We ran r²SCAN+rVV10 on Ni3As2O8 (P-1, #2) and found that its magnetic moment is 0.5 μ_B/atom. We ran DFT (PBEsol) on InPtU (P-62m, #189) ((10-10) in-plane biaxial strain of +4.5%, no out-of-plane cell relaxation) and found that its magnetic moment is 0.8 μ_B/atom. In the lab, unstrained InPtU (Fe2P type, P-62m) shows a saturation moment per atom of 0.0833 μB (polycrystal, 4.2 K, spontaneous moment). We ran HSE12 on Rh4Co4W (Cm, #8) (biaxial ε_∥ = +1%, (100) plane) and found that its magnetic moment is 1.1 μ_B/atom. When Hf4Fe4Cu2Rh2AlIn3 (Fmm2) (-0.5% biaxial strain in the (001) plane) is calculated with HSE12s, the magnetic moment is 0.3 μ_B/atom.